r²SCAN gives Mo-site W (next to 3 Co, 6 Mo and 3 Ru) in MoRu5Co (P3m1, No. 156) (with 16.7% tungsten) a density of electronic states g(E) within roughly 0.4 eV on either side of the Fermi level of 0.928 states/eV per atom, a degree of spin polarisation around E_F of -4.94 % and a highest spin moment of any atom of 1.774 μB.

v2-sregTM gives Pt5S4Se3Te3 (P1, No. 1) a density of electronic states g(E) within roughly 0.4 eV on either side of the Fermi level of 0.248 states/eV per atom.

r²SCAN+D3(BJ)-ATM predicts that Y-site Ti (site 1 of 2) in Y6AsN2S2 (C2/m, No. 12) (1 of 24 replaced) has a density of electronic states g(E) within roughly 0.4 eV on either side of the Fermi level of 0.392 states/eV per atom.

AM05 predicts that Hf4NbMoN6 (Amm2, No. 38) has a density of electronic states g(E) within roughly 0.4 eV on either side of the Fermi level of 0.328 states/eV per atom.

r²SCAN-L gives Y2Pt2Pd4B (I4/mmm, No. 139) a density of electronic states g(E) within roughly 0.4 eV on either side of the Fermi level of 0.351 states/eV per atom.

HSE06 gives O-site N (site 1 of 2) in Ti2O3 (Immm, No. 71) (1 of 27 replaced) (remark: doubtful: the cells may differ in a second way, such as a distortion that only some of them made, so their differences needn't come from the stated change) a density of electronic states g(E) within roughly 0.4 eV on either side of the Fermi level of 0.118 states/eV per atom.

r²SCAN+D3(BJ) predicts that HfTiSe4 (P2/m) has a density of electronic states g(E) within roughly 0.4 eV on either side of the Fermi level of 0.186 states/eV per atom.

r²SCAN+SOC predicts that Si-site Ni in Ca2Ir3Si (R-3m, No. 166) (1 of 4 replaced) has a density of electronic states g(E) within roughly 0.4 eV on either side of the Fermi level of 0.679 states/eV per atom.

r²SCAN gives Nb-site Hf in cubic BaNbO3 (1 of 8 replaced) a density of electronic states g(E) within roughly 0.4 eV on either side of the Fermi level of 0.273 states/eV per atom.

rVV10 gives PuI3 (Cmcm, No. 63) (remark: doubtful) a density of electronic states g(E) within roughly 0.4 eV on either side of the Fermi level of 1.297 states/eV per atom and a degree of spin polarisation around E_F of 99.32 %.

vdW-DF2 predicts that HfZr2Ti3N6 (P2/m, No. 10) has a density of electronic states g(E) within roughly 0.4 eV on either side of the Fermi level of 0.452 states/eV per atom.

r²SCAN gives V substituting for Nb in NbMoSeTe3 (P3m1) (1 in 4) a density of electronic states g(E) within roughly 0.4 eV on either side of the Fermi level of 0.281 states/eV per atom, a degree of spin polarisation around E_F of -23.50 %, a total magnetization of the cell of 3.449 μB and a highest spin moment of any atom of 1.656 μB.

optB88-vdW predicts that Zr2Ta2AlC3 (P3m1, No. 156) has a density of electronic states g(E) within roughly 0.4 eV on either side of the Fermi level of 0.348 states/eV per atom.

LDA gives Pt3GaO8 (R-3m, No. 166) a density of electronic states g(E) within roughly 0.4 eV on either side of the Fermi level of 0.597 states/eV per atom.

SOGGA11 predicts that a neutral Se-on-S antisite (site 1 of 2) in Y4AgSeS2 (P2/m) (32-atom cell) has a density of electronic states g(E) within roughly 0.4 eV on either side of the Fermi level of 0.537 states/eV per atom.

vdW-DF3-opt1 predicts that a neutral Mo vacancy (site 2 of 4) in TaMo15 (Pm-3m) (32-atom cell) has a density of electronic states g(E) within roughly 0.4 eV on either side of the Fermi level of 0.638 states/eV per atom.

PBEsol predicts that B substituting for Si (next to 3 Ge and 1 Si) in Sn3Ge5Si4 (Pm) (12.5% B) has a density of electronic states g(E) within roughly 0.4 eV on either side of the Fermi level of 0.133 states/eV per atom.

HSE06 gives a neutral Al-on-Au antisite in BaAuAl2Ge (I4mm) (25-atom cell) a density of electronic states g(E) within roughly 0.4 eV on either side of the Fermi level of 0.250 states/eV per atom.

BEEF-vdW gives a neutral Si interstitial in ordered Sn0.25Si0.75 (P3m1, No. 156) (48-atom simulation cell) a density of electronic states g(E) within roughly 0.4 eV on either side of the Fermi level of 0.111 states/eV per atom.

LDA gives a neutral vacancy on the B sublattice in CaPt2B2C (I4/mmm, No. 139) (30-atom simulation cell) a density of electronic states g(E) within roughly 0.4 eV on either side of the Fermi level of 0.227 states/eV per atom.

r²SCAN gives In-site Al in In3Se4 (P-43m, No. 215) (with 16.7% aluminum) a density of electronic states g(E) within roughly 0.4 eV on either side of the Fermi level of 0.295 states/eV per atom.

AM05 predicts that a neutral Nb-on-Co antisite in NbCo4Ni (F-43m, No. 216) (24-atom simulation cell) has a density of electronic states g(E) within roughly 0.4 eV on either side of the Fermi level of 1.391 states/eV per atom, a degree of spin polarisation around E_F of -46.29 %, a total magnetization of the cell of 13.08 μB and a highest spin moment of any atom of 1.154 μB.

r²SCAN predicts that Ag substituting for Pt in YPt2Cu (P4/mmm) (1 in 16) has a density of electronic states g(E) within roughly 0.4 eV on either side of the Fermi level of 0.219 states/eV per atom.

HSE12s predicts that Ga substituting for Ge (site 2 of 4) in Ta5V5Ge6 (Amm2) (1 in 12) has a density of electronic states g(E) within roughly 0.4 eV on either side of the Fermi level of 0.393 states/eV per atom.